PBEsol run on beta-niobium subcarbide, lanthanum replacing niobium, 5.56% La finished: density of states within about 0.4 eV of the Fermi energy = 0.574 states/eV per atom